First-principles data

Compound & Symmetry & Functional & Result & experiment \\
\hline
MnLa2C6Sb & R3m & r²SCAN+rVV10 & theoretical density 5.70 g/cm^3; signed distance to the hull of all other phases (positive above) 110 meV atom⁻¹; E_coh 6.42 eV atom⁻¹; total DOS at the Fermi energy 0.39 per eV per atom & - \\
LiFe2P2O8 & Cm & r²SCAN+U & theoretical density 3.78 g/cm^3 & - \\
Sc2NiB6 & P4/mbm & PBE & theoretical density 4.14 g/cm^3; signed distance to the hull of all other phases (positive above) 52 meV atom⁻¹; E_coh 6.22 eV atom⁻¹; total DOS at the Fermi energy 0.31 per eV per atom & - \\
Nb2Lu4O11 & P-1 & PBE & theoretical density 8.20 g/cm^3; signed distance to the hull of all other phases (positive above) 31 meV atom⁻¹; E_coh 7.03 eV atom⁻¹ & - \\
CoLi2Br2Cl2 & Cmmm & r²SCAN+rVV10 & theoretical density 3.56 g/cm^3; signed distance to the hull of all other phases (positive above) 23 meV atom⁻¹; E_coh 3.43 eV atom⁻¹ & - \\
Pb9Pd & I4/m & r2SCAN & theoretical density 10.86 g/cm^3; E_coh 3.01 eV atom⁻¹; total DOS at the Fermi energy 0.499 per eV per atom & - \\
cubic BAs & F-43m & r²SCAN+rVV10 & theoretical density 5.23 g/cm^3; signed distance to the hull of all other phases (positive above) 7 meV atom⁻¹; E_coh 4.80 eV atom⁻¹ & density = 5.22 g/cm³ \\
Al8Fe4Ti & I4/mmm & r2SCAN & theoretical density 4.49 g/cm^3; signed distance to the hull of all other phases (positive above) -11 meV atom⁻¹; E_coh 4.32 eV atom⁻¹; total DOS at the Fermi energy 0.40 per eV per atom & - \\
Mg2CoNi3 & R-3m & r2SCAN & theoretical density 6.03 g/cm^3; signed distance to the hull of all other phases (positive above) 18 meV atom⁻¹; E_coh 3.80 eV atom⁻¹; total DOS at the Fermi energy 0.74 per eV per atom & - \\
YF3 (yttrium trifluoride) & Pm-3m & PBE & theoretical density 2.88 g/cm^3; signed distance to the hull of all other phases (positive above) -913 meV atom⁻¹; E_coh 6.03 eV atom⁻¹ & YF3 (Pnma): cohesive energy = 6.14 eV per atom (heats of formation); YF3 (orthorhombic YF3 type, Pnma): density = 5.069 g/cm³ (X-ray density, X-ray diffraction) \\
SrCsPS4 & P2_1 & PBE & theoretical density 2.96 g/cm^3; signed distance to the hull of all other phases (positive above) -68 meV atom⁻¹ & - \\
Ni7Mg2CaB2 & R-3m & r2SCAN & theoretical density 5.96 g/cm^3; signed distance to the hull of all other phases (positive above) -10 meV atom⁻¹; E_coh 4.52 eV atom⁻¹; total DOS at the Fermi energy 0.40 per eV per atom & - \\
ZrMgSc4Si4 & P4/m & r2SCAN & theoretical density 3.56 g/cm^3; signed distance to the hull of all other phases (positive above) 52 meV atom⁻¹; E_coh 4.95 eV atom⁻¹; total DOS at the Fermi energy 0.67 per eV per atom & - \\
Ru3YP2 & P6/mmm & r2SCAN & theoretical density 8.12 g/cm^3; signed distance to the hull of all other phases (positive above) 147 meV atom⁻¹; E_coh 5.80 eV atom⁻¹; total DOS at the Fermi energy 0.44 per eV per atom & - \\
BiPbRbF6 & P3 & r2SCAN & theoretical density 7.15 g/cm^3; E_coh 3.93 eV atom⁻¹ & - \\
Pd5SmSi & P4/mmm & PBE & theoretical density 9.91 g/cm^3; total DOS at the Fermi energy 0.14 per eV per atom & - \\
LaRhPtSi & Cmcm & r2SCAN & theoretical density 9.95 g/cm^3; signed distance to the hull of all other phases (positive above) -102 meV atom⁻¹; E_coh 6.21 eV atom⁻¹; total DOS at the Fermi energy 0.34 per eV per atom & - \\
CdCr2O5 & C2/c & PBE & theoretical density 5.11 g/cm^3; E_coh 4.73 eV atom⁻¹; total DOS at the Fermi energy 0.22 per eV per atom & - \\
UNa8P & P4/nmm & r2SCAN & theoretical density 2.13 g/cm^3; signed distance to the hull of all other phases (positive above) 63 meV atom⁻¹; E_coh 1.95 eV atom⁻¹; total DOS at the Fermi energy 0.52 per eV per atom & - \\
Sr3BaSiI4 & C2/m & r²SCAN+rVV10 & theoretical density 4.14 g/cm^3; signed distance to the hull of all other phases (positive above) 47 meV atom⁻¹; E_coh 3.57 eV atom⁻¹ & - \\
Cs3AsO4 & I-43m & r2SCAN & theoretical density 4.55 g/cm^3; E_coh 3.77 eV atom⁻¹ & - \\
CsAuHg & Imm2 & PBE & theoretical density 8.54 g/cm^3; signed distance to the hull of all other phases (positive above) 55 meV atom⁻¹; E_coh 1.54 eV atom⁻¹ & - \\
Cs3Mo2Br9 & R3m & r²SCAN+rVV10 & theoretical density 4.67 g/cm^3; E_coh 3.35 eV atom⁻¹ & - \\
GaCd2TlTe4 & I-42m & r2SCAN & theoretical density 5.99 g/cm^3; signed distance to the hull of all other phases (positive above) 98 meV atom⁻¹; E_coh 2.43 eV atom⁻¹ & - \\